| compound | case | method | remark | ω_harm (intensity-weighted mean) [1/cm] |
|---|---|---|---|---|
| α-cristobalite SiO2(101) with 4.9 single silanols per nm² | band of the Si-O stretch of OH bonded to Si (mixed with the motion of the slab's own bonds; 5 modes per cell) at the reacting site after the step O-SiMe3* + Si2Cl6 → O-Si(SiCl3)Cl2* + SiMe3Cl (earlier: SiMe3(NMe2) binds at O-H and loses NMe2 as HNMe2; SiCl3 = trichlorosilyl), 1.6 nm² cell | rev-vdW-DF2 | such values missed their lab check in r2SCAN+rVV10; the product may have lower forms | 938 |